Computed values

- alpha-alane, -2% [0001] uniaxial strain: LDA softest optical mode frequency at q = 0 (negative if unstable) 275.8 cm-1